Simulation summary

crystal & system & method & remark & electron affinity measured from the bulk E$_{C}$ to the mean of the two surface vacuum levels [eV] \\
\hline
unsupported (010) nanosheet comprising 6 cationic layers of orthorhombic Pca21-HfO$_{2}$ & polar c direction, ε$_{∥}$ = -3% (biaxial), both faces bare & one-shot HSE06 on r²SCAN+rVV10 orbitals and geometries & not checked against measurements; the k-mesh can miss a band edge & 2.54 \\